Simulation summary

Crystal	Symmetry	System	Functional	Remark	Result
the gas-phase abstraction Rh(MeCp)(chd) + OH → Rh(cyclo[CH2CHCHCHCHCH])(MeCp) + H2O	-	chd: 1,3-cyclohexadiene	ωB97X-D3(BJ)	-	entropy of activation at 298 K with respect to the free reactants (doublet channel, 1 bar standard state) -148.5 J/(mol K); ΔZPVE from the separated reactants to the doublet TS -2.7 kJ/mol
W at the Hf site near the interface of a-HfO2 on ML WSe2	-	3.4 Å into the amorphous HfO2 from interface 1, at a site bonded to 6 O, Fermi level at the VBM of monolayer WSe2, against bcc W and hcp Hf	r2SCAN+rVV10	one site in one model; not checked against measurements	E^f (q = +2) 4.44 eV; E^f (q = +1) 4.86 eV; E^f (q = 0) 5.94 eV; E^f (q = -1) 7.67 eV
(100) surface of β-ZrF4 with one ZrF4 unit added	-	reaction Zr(CF3COO)2* + F* + CF3COOH(g) → Zr(CF3COO)3* + HF(g) at the added Zr atom (originally bonded to 6 F), 1.54 nm² surface cell	rev-vdW-DF2//r2SCAN+rVV10	not checked against measurements	energy of reaction for ligand uptake -0.04 eV
clean silicon (111)-2×2 with adatoms	-	band of the Si-C stretch of CH3 bonded to Si (mixed with the wag of SiH2 bonded to C and Si; one mode per cell) at the reacting site after the step SiH3CH3(g) → SiH2CH3* + H* (at an adatom and the nearest rest atom (bare Si and bare Si)), cell area 1.5 nm²	r2SCAN+rVV10	the product may have lower forms	contrib. of named motion to band 74 %
hexagonal tantalum diboride	P6/mmm	migration of the Mo interstitial	optB86b-vdW on r2SCAN geometries	not checked against measurements	E_m in the (001) plane 2.63 eV; upper limit on the migration energy for diffusion in all three dimensions 2.94 eV; formation energy of the highest transition state for Mo migration, referenced to bulk Mo 11.83 eV; true interstitial energy above the ground-state configuration on a host lattice site 1.71 eV; interstitial migration energy E_m along a path that never takes a substitutional site 1.10 eV
surface reaction Al(CH3O)(CH3)2* → Al(CH3)2* + CH3O* over Al-terminated D0_23-ZrAl3(110)	-	-	harmonic transition-state theory on r2SCAN+rVV10//rev-vdW-DF2	the same calculation in rev-vdW-DF2 missed its lab check on barriers	log10 k_fwd (s⁻¹) at 200 °C 5.8; log10 k_fwd (s⁻¹) at 300 °C 7.0; log10 k_fwd (s⁻¹) at 400 °C 7.8; log₁₀(k_−1/s⁻¹), reverse step, per site with θ = 1 for each reacting adsorbate, T = 300 °C 8.1; log10 of the reactive uptake coefficient per gas-surface collision at T = 300 °C 0.0
β-Si3N4(0001) terminated with 6.0 NH2 and 6.0 NH groups per nm²	-	reaction N-SiH2(NHtBu)* + N → N-SiH(NHtBu)* + NH (hydrogen abstraction by a radical; following N-H* + SiH2(NHtBu)2 → N-SiH2(NHtBu)* + tBuNH2; the grafted Si is bonded to one NH of the surface), 1.50 nm² supercell	RPBE//r2SCAN+rVV10	not checked against measurements	energy of the separated products relative to the separated reactants 0.10 eV; ΔE_rxn (separated reactants → separated products, best site found) -0.15 eV; energy change on going from infinitely separated reactants to surface-bound products, before any desorb 0.04 eV; energy change on desorption of the product molecule (adsorbed → gas) 0.06 eV
α-cristobalite SiO2(101) surface with 4.9 single silanol groups/nm²	-	reaction Ge-O-H* + Zr(NMe2)4 → Ge-O-Zr(NMe2)3* + HNMe2 (next cycle's ligand exchange; following O-H* + GeCl4 → O-GeCl3* + HCl and then O-GeCl3* + H2O → O-GeCl2(OH)* + HCl and then O-GeCl2(OH)* + H2O → O-GeCl(OH)2* + HCl and then O-GeCl(OH)2* + H2O → O-Ge(OH)3* + HCl; the grafted Ge is bonded to one O of the surface), 1.63 nm² supercell	HSE06-D3(BJ)//r2SCAN+rVV10 with a ωB97M-V cluster correction	not checked against measurements	adsorption energy E_ads of the reactant (negative = exothermic) -1.55 eV; energy of the separated products relative to the separated reactants -1.46 eV; energy change on going from infinitely separated reactants to surface-bound products, before any desorb -2.14 eV; energy change on desorption of the product molecule (adsorbed → gas) 0.68 eV
the reaction Mo((CH3)3CN)2Cl2* → Mo(CH3C(CH2)(CH3)N)((CH3)3CN)Cl2* + H* on Mo(110) precovered with 14.3 Al per nm²	-	1.75 nm² cell	RPBE//rev-vdW-DF2	the clean surface was searched harder than the layer	ΔE_TS relative to the clean surface (gas-phase reference for both) 2.52 eV
amorphous In-Ga oxide (In:Ga = 1:2)	-	O atom (neighbours Ga at 1.86 Å (which has 4 O), Ga at 1.95 Å (5 O), In at 2.13 Å (6 O)), defect-free, quenched sample 3, 1 eV broadening, energy scale calibrated to ZnO's measured peak	r2SCAN with a full core hole	such values missed their lab check; a learned potential made the glass	O K-edge absorption threshold (taken at a cross-section of 0.25 Mb) 532.04 eV; centroid energy of the O K-edge absorption spectrum between 528 and 548 eV 539.08 eV; O K-edge XANES peak energy (peak 1 of 5) 533.7 eV; O K-edge photoabsorption peak location (no. 2 of 5) 536.9 eV; energy of the 3rd of 5 peaks in the O K-edge XAS spectrum 541.0 eV; O K-edge XAS peak position (4th of 5 peaks) 544.5 eV
amorphous Ga-Zn oxide (Ga:Zn = 5:1)	-	O atom (bonded to 2 Ga and 1 Zn; 3.23 Å from the defect) at an O vacancy (charge +2; the missing O was bonded to 3 Ga; nearest metals Ga at 1.7 Å, Ga at 2.4 Å, Ga at 2.7 Å, Ga at 2.9 Å and Ga at 3.2 Å)	HSE06 on r2SCAN geometries	such values missed their lab check; a learned potential made the glass	nuclear quadrupole coupling constant C_Q of ¹⁷O 5.48 MHz
O3 on fluorinated tetragonal (anatase) TiO2(001) with terminal F at 4.7 nm⁻²	-	molecular adsorption, coverage 0.78 nm⁻²	r2SCAN+rVV10	the real surface's reconstruction is left out	shortest O-Ti bond length between adsorbate and surface 2.54 Å; maximum adsorption-induced O–O bond length change 0.005 Å
bare Si0.5Ge0.5(100) slab with surface dimers buckled in a p(2 × 2) pattern	-	Ru atom (bonded to H and 6 C, and to 2 Si and Ge of the surface) of intact adsorbed Ru(EtCp)2, 0.82 nm⁻² coverage	r2SCAN ΔSCF on r2SCAN+rVV10 geometries	not checked against measurements; one random arrangement of the alloy; partly dissociated, with a bond stretched by over 18%; less sure for a transition metal in a compound	core-level Ru 3d5/2 binding-energy shift (relative to Ru bonded to 10 C in gaseous Ru(EtCp)2) -0.06 eV; initial-state part of the Ru 3d5/2 shift (relative to Ru bonded to 10 C in gaseous Ru(EtCp)2) 2.16 eV; final-state (screening) part of the Ru 3d5/2 shift (relative to Ru bonded to 10 C in gaseous Ru(EtCp)2) -2.22 eV
gas-phase ligand exchange Rh(EtCp)(cod) + AlCl3 → Rh(cod)Cl + Al(EtCp)Cl2	-	cod: 1,5-cyclooctadiene	transition-state theory with Eckart tunneling on PBE0-D3(BJ)//ωB97X-D3(BJ)	not checked against measurements; in ωB97M-V at 300 °C it's limited by the products' separation, so only an upper bound; overstated, as the saddle lies below the reactants	common logarithm of the high-pressure limiting rate coefficient in cm³ molecule⁻¹ s⁻¹ at 100 °C -24.5; common logarithm of the high-pressure limiting rate coefficient in cm³ molecule⁻¹ s⁻¹ at 200 °C -20.9; common logarithm of the high-pressure limiting rate coefficient in cm³ molecule⁻¹ s⁻¹ at 300 °C -18.6; common logarithm of the high-pressure limiting rate coefficient in cm³ molecule⁻¹ s⁻¹ at 400 °C -17.0
the reaction CO2* → CO* + O* on Sc/Si-terminated ScSi(010) (axes c < a < b)	-	-	RPBE//rev-vdW-DF2	not checked against measurements	reaction energy for separately adsorbed reactants and products -0.38 eV
AgCl(100) surface	-	reaction Ag* + Cl* + CH3OH(g) → Ag vacancy + Ag(OCH3)(g) + HCl(g) at a top Ag atom (originally bonded to 4 Cl), 1.81 nm² surface cell	rev-vdW-DF2//r2SCAN+rVV10	r2SCAN+rVV10 missed its lab check on which materials etch; the whole slab distorted, so it may not be the real surface	net reaction energy per atom removed 3.76 eV
tetragonal iridium oxide	P42/mnm	Pd(O)	RPBE on r2SCAN geometries	not checked against measurements	E_sol(Pd) vs. bulk Pd and O2 5.51 eV
MoF6* on Si-terminated tetragonal MoSi2(112) with F* preadsorbed at 14.5 nm⁻²	-	surface cell area 1.24 nm²	rev-vdW-DF2	the surface itself rearranges; the layer rearranges into a lower form than its reference; it may split as it lands; the layer has a lower arrangement that the search missed; may include a further rebuilding of the surface	net charge of the adsorbed species by Bader analysis -0.53 e; adsorption-induced work function shift Δφ -0.15 eV; highest harmonic vibrational frequency of the adsorbate 721 cm⁻¹
gas-phase reaction Fe(C6H6)(cod) → Fe(C6H6) + cod	-	cod: 1,5-cyclooctadiene	a collision-limit estimate on CCSD(T)//PBE0-D3(BJ)	not checked against measurements; the program warned about an electronic state	log10 k_∞ (s⁻¹), upper bound, 200 °C -9.3; log10 k_∞ (s⁻¹), upper bound, 300 °C -4.1; log10 k_∞ (s⁻¹), upper bound, 400 °C -0.4
[MoO(SO4)(OH)(H2O)3] dissolved in water	-	octahedral, doublet, ligand bound by 1 sulfuryl O; ligand, in any protonation state: sulfate	ωB97M-V/SMD//B3LYP-D4 with 12 explicit outer waters	-	Σq_IAO(outer H2O) 0.30 e
gallium zinc oxide (amorphous, 1 Ga per 1 Zn)	-	O atom (bonded to 1 Ga and 3 Zn; 3.29 Å from the defect) at interstitial H (charge +1; as a hydroxyl; nearest metals Ga at 2.4 Å, Ga at 2.5 Å, Zn at 2.8 Å, Zn at 2.8 Å and Ga at 3.0 Å)	LAK on r2SCAN geometries	such values missed their lab check; a learned potential made the glass	nuclear quadrupole coupling constant C_Q of ¹⁷O -1.13 MHz
dissociation of adsorbed C2H4 into 2 adsorbed CH2 on the Hf/N-terminated HfN(100) surface	-	-	r2SCAN+rVV10//rev-vdW-DF2	the same calculation in rev-vdW-DF2 missed its lab check	reaction barrier measured from the adsorbed reactant 1.66 eV; transition-state energy relative to the gas-phase reactant 0.20 eV
amorphous mixed oxide of indium, gallium and zinc in the atomic proportions 2:2:1	-	O atom (neighbours Zn at 2.06 Å (which has 4 O), In at 2.13 Å (5 O), In at 2.13 Å (5 O), In at 2.19 Å (6 O)), sample 5, generated by quenching, no defect introduced, smeared by 1 eV, energy axis anchored to the peak position measured for ZnO	r2SCAN with a full core hole	such values missed their lab check; a learned potential made the glass	O K-edge absorption threshold (taken at a cross-section of 0.25 Mb) 531.80 eV; centroid energy of the O K-edge absorption spectrum between 528 and 548 eV 538.24 eV; O K-edge XANES peak energy (peak 1 of 2) 533.3 eV; O K-edge photoabsorption peak location (no. 2 of 2) 536.3 eV
cyclo-C(O)CH2CH2CCHCH2CH2CH adsorbed on Pt(111)	-	-	rev-vdW-DF2	this method missed its lab check	formation energy taking H2O(g), CH4(g) and H2(g) as reference states 7.31 eV
clean Ru(0001)	-	band of the Ru-F stretch of F bonded to Ru and W (mixed with the skeletal bend at W bonded to five F and three Ru; one mode per cell) at the reacting site after the step WF6 → WF5* + F*, cell area 1.0 nm²	r2SCAN+rVV10	such values missed their lab check in r2SCAN+rVV10; the product may have lower forms	harmonic wavenumber 321 cm⁻¹
Sn_Mo with adjacent adsorbed H in monolayer 2H-MoS2 without substrate	-	-	HSE06	such sites, shapes and spins missed their lab check	d_min(Sn–S) in charge state +1 2.43 Å; q_Bader(Sn), charge state +1 1.52 e; d_min(H–S) in charge state +1 1.35 Å; height of the H atom above the outermost atomic plane (q = +1) 1.18 Å; q_Bader(H), charge state +1 0.05 e; total magnetic moment (spin only) in charge state 0 1 Bohr magnetons
the reaction Rh(acac)(cod)* → Rh(CH3C(O)CHC(CH2)O)(cod)* + H* on Rh(111) precovered with 10.2 Si per nm²	-	1.57 nm² cell, acac: acetylacetonate, cod: 1,5-cyclooctadiene	rev-vdW-DF2	-	d_TS(C-H), breaking bond 1.83 Å; magnitude of the TS imaginary frequency with the slab atoms held fixed 341 cm⁻¹; transition-state net Bader charge of the adsorbate -2.54 e; ΔE_ZPE‡ for the forward reaction -0.18 eV
decomposition of adsorbed SiCl4 to adsorbed SiCl3 and adsorbed Cl on silicon-terminated NiSi2(111) with 13.0 preadsorbed silicon atoms per square nanometer	-	surface cell area 1.15 nm²	rev-vdW-DF2	this method missed its lab check on clean surfaces' barriers; the surface itself rearranges; the saddle is mainly another motion than the bond's breaking	reverse E_a relative to isolated adsorbed products 1.47 eV
cubic tungsten	Im-3m	vacancy-assisted K migration, replacing tungsten, with a tungsten-site vacancy as its partner	PBEsol on r2SCAN geometries	not checked against measurements	migration barrier in all three dimensions 2.33 eV; E_saddle,max (solute hops) − E_min (solute–vacancy pair) 0.03 eV; impurity–vacancy binding energy (positive if attractive) 1.11 eV
cobalt interstitial in amorphous MgAl2O4	-	q = +3, average of the lowest-energy sites of the cells	r2SCAN	a learned potential made the glass	Co Bader charge 1.58 e; total magnetic moment 4 Bohr magnetons
Ga vacancy near the Si3N4 interface on both polar faces of Al0.25Ga0.75N	-	d = 0.7 Å from interface 1 on the Al0.25Ga0.75N side, metal-polar Al0.25Ga0.75N (0001) contacting Si3N4, 4×N coordination	HSE06	one site in one model; shallow levels aren't counted; includes a wider rearrangement of the stack	preferred charge state in the p-type limit (Fermi level at the Al0.25Ga0.75N VBM) 4 e; stable charge q at the Al0.25Ga0.75N conduction-band edge Fermi level position -3 e
HF-covered tetragonal SrTiO3(001), TiO2-terminated, at 5.0 HF per nm², starting from the bare surface	-	1.21 nm² surface cell	RPBE//r2SCAN+rVV10	a rebuilt layer, which a real surface needn't reach	vacuum level offset between the modified and unmodified surfaces (modified minus unmodified), referenced to the bulk-like region of the slab 0.40 eV